First-principles data

LAK on r²SCAN geometries predicts that a Ga atom (bonded to 4 O; 2.68 Å from the defect) at an O vacancy holding one H (charge +1; as H on metal; the missing O was bonded to 1 In, 1 Ga and 2 Zn; nearest metals In at 2.0 Å, Zn at 2.3 Å, Zn at 2.4 Å, Ga at 2.7 Å and Zn at 3.5 Å) in amorphous In-Ga-Zn-O (In:Ga:Zn = 1:1:2) (remark: such values missed their lab check; a learned potential made the glass; includes a lasting rearrangement of the glass) has a ⁷¹Ga NMR quadrupolar coupling parameter C_Q of 24.9 MHz. HSE06 on r²SCAN geometries predicts that a Ga atom (bonded to 5 O; 3.71 Å from the defect) at interstitial H (charge +1; as a hydroxyl; nearest metals Ga at 2.5 Å, Zn at 2.6 Å, Zn at 2.7 Å, In at 2.7 Å and Zn at 3.1 Å) in amorphous InGaZnO4 (remark: such values missed their lab check; a learned potential made the glass) has a ⁷¹Ga NMR quadrupolar coupling parameter C_Q of 16.9 MHz. HSE06 on r²SCAN geometries predicts that a Ga atom (bonded to 5 O; 2.44 Å from the defect) at an O vacancy (charge +2; the missing O was bonded to 3 Ga; nearest metals Ga at 1.9 Å, Ga at 1.9 Å, Ga at 2.4 Å, Zn at 2.7 Å and Zn at 3.1 Å) in amorphous In-Ga-Zn-O (In:Ga:Zn = 1:3:2) (remark: such values missed their lab check; a learned potential made the glass) has a ⁷¹Ga NMR quadrupolar coupling parameter C_Q of 21.1 MHz. LAK on r²SCAN geometries gives a Ga atom (bonded to 4 O; 3.55 Å from the defect) at an O vacancy holding one H (charge -1; as H on metal; the missing O was bonded to 4 Ga; nearest metals Ga at 1.9 Å, Ga at 2.1 Å, Ga at 2.2 Å, Ga at 2.3 Å and Ga at 3.2 Å) in amorphous Ga2O3 (a-Ga2O3) (remark: such values missed their lab check; a learned potential made the glass; metals trap two of the electrons, and in HSE06 such forms are almost never as stable as charge +1) a ⁷¹Ga NMR quadrupolar coupling parameter C_Q of -17.9 MHz. LAK on r²SCAN geometries predicts that a Ga atom (bonded to 4 O and 1 H; to 5 O without the defect; 1.80 Å from the defect) at an O vacancy holding one H (charge -1; as H on metal; the missing O was bonded to 4 Ga; nearest metals Ga at 1.7 Å, Ga at 2.0 Å, Ga at 2.2 Å, Ga at 2.2 Å and Ga at 3.3 Å) in a-In-Ga-O (cation ratio In:Ga = 1:2) (remark: such values missed their lab check; a learned potential made the glass; it may ionize in a larger cell; metals trap two of the electrons, and in HSE06 such forms are almost never as stable as charge +1) has a ⁷¹Ga NMR quadrupolar coupling parameter C_Q of 14.9 MHz. r²SCAN with semicore states predicts that a Ga atom (bonded to 4 O at 1.80 to 1.93 Å) in amorphous In-Ga-Zn-O (In:Ga:Zn = 2:2:1) (defect-free, quenched sample 4) (remark: such values missed their lab check; a learned potential made the glass) has a ⁷¹Ga NMR quadrupolar coupling parameter C_Q of 26.3 MHz. HSE06 on r²SCAN geometries gives a Ga atom (bonded to 4 O at 1.84 to 1.87 Å) (the lower in coupling of 2 such) in a-Ga-Zn-O (cation ratio Ga:Zn = 5:1) (defect-free, quenched sample 2) (remark: such values missed their lab check; a learned potential made the glass; the sign means little, as η is near 1) a ⁷¹Ga NMR quadrupolar coupling parameter C_Q of 11.5 MHz. LAK on r²SCAN geometries predicts that a Ga atom (bonded to 4 O; 3.81 Å from the defect) at an O vacancy (charge +2; the missing O was bonded to 1 Ga and 3 Zn; nearest metals Zn at 2.1 Å, Zn at 2.2 Å, Zn at 2.3 Å, Ga at 2.4 Å and Zn at 3.5 Å) in a-Ga-Zn-O (cation ratio Ga:Zn = 1:5) (remark: such values missed their lab check; a learned potential made the glass; includes a lasting rearrangement of the glass) has a ⁷¹Ga NMR quadrupolar coupling parameter C_Q of 16.3 MHz. HSE06 on r²SCAN geometries gives a Ga atom (bonded to 4 O; 3.81 Å from the defect) at an O vacancy holding two H (charge 0; as two H on metals; the missing O was bonded to 3 Ga; nearest metals Ga at 2.0 Å, Ga at 2.0 Å, Ga at 2.5 Å, Ga at 3.2 Å and Ga at 3.6 Å) in a-In-Ga-O (cation ratio In:Ga = 1:5) (remark: such values missed their lab check; a learned potential made the glass) a ⁷¹Ga NMR quadrupolar coupling parameter C_Q of 21.1 MHz. r²SCAN with semicore states predicts that a Ga atom (bonded to 4 O at 1.83 to 1.90 Å) (the 2nd highest in coupling of 3 such) in a-Ga-Zn-O (cation ratio Ga:Zn = 2:1) (defect-free, quenched sample 1) (remark: such values missed their lab check; a learned potential made the glass; the sign means little, as η is near 1) has a ⁷¹Ga NMR quadrupolar coupling parameter C_Q of -11.4 MHz. LAK on r²SCAN geometries gives a Ga atom (with a share of the trapped electrons; neighbours O at 1.87, 1.89 and 2.08 Å; nearest metal Ga at 2.52 Å; 1.71 Å from the defect) at an O vacancy (charge 0; the missing O was bonded to 3 Ga; nearest metals Ga at 1.6 Å, Ga at 1.7 Å, Ga at 2.4 Å, Ga at 2.8 Å and Ga at 3.2 Å) in amorphous In-Ga-Zn-O (In:Ga:Zn = 1:4:1) (remark: such values missed their lab check; a learned potential made the glass) a ⁷¹Ga NMR quadrupolar coupling parameter C_Q of 32.8 MHz and an electric field gradient asymmetry parameter of 0.78. HSE06 on r²SCAN geometries gives a Ga atom (bonded to 4 O; 2.69 Å from the defect) at an O vacancy (charge +2; the missing O was bonded to 2 Ga and 1 Zn; nearest metals Zn at 2.1 Å, Ga at 2.7 Å, Ga at 2.9 Å, Ga at 3.3 Å and Ga at 3.3 Å) in amorphous In-Ga-Zn-O (In:Ga:Zn = 1:2:1) (remark: such values missed their lab check; a learned potential made the glass; includes a lasting rearrangement of the glass) a ⁷¹Ga NMR quadrupolar coupling parameter C_Q of -24.5 MHz. LAK on r²SCAN geometries predicts that a Ga atom (bonded to 4 O; 3.69 Å from the defect) at an O vacancy (charge 0; the missing O was bonded to 2 In and 1 Ga; nearest metals In at 1.6 Å, In at 1.8 Å, Ga at 2.2 Å, Ga at 3.6 Å and Ga at 3.7 Å) in a-In-Ga-O (cation ratio In:Ga = 1:1) (remark: such values missed their lab check; a learned potential made the glass) has a ⁷¹Ga NMR quadrupolar coupling parameter C_Q of 22.4 MHz. LAK on r²SCAN geometries gives a Ga atom (bonded to 4 O; 3.90 Å from the defect) at an O vacancy holding one H (charge -1; as H on metal; the missing O was bonded to 1 In, 1 Ga and 1 Zn; nearest metals Zn at 1.9 Å, In at 2.2 Å, Ga at 2.4 Å, Ga at 3.0 Å and Ga at 3.4 Å) in amorphous In-Ga-Zn oxide (In:Ga:Zn = 2:1:1) (remark: such values missed their lab check; a learned potential made the glass; metals trap two of the electrons, and in HSE06 such forms are almost never as stable as charge +1; includes a lasting rearrangement of the glass) a ⁷¹Ga NMR quadrupolar coupling parameter C_Q of 22.2 MHz.